Computed values

r2SCAN+rVV10 predicts that Co 3-mer on Si(111) with a complete CH₃ termination of one CH₃ on every top Si atom (energetically best arrangement flat on the substrate) (remark: may include a change of the surface itself; an atom lies within the surface; the lowest form lies wholly beneath the top layer; the flat form isn't level) has a shortest distance to a surface Si atom of 2.23 Å, a sum of the Hirshfeld spin moments of the cluster atoms of 2.8 μB and a cluster adhesion energy referenced to the unrelaxed gas-phase cluster in its supported shape (positive means bound) of 8.03 eV.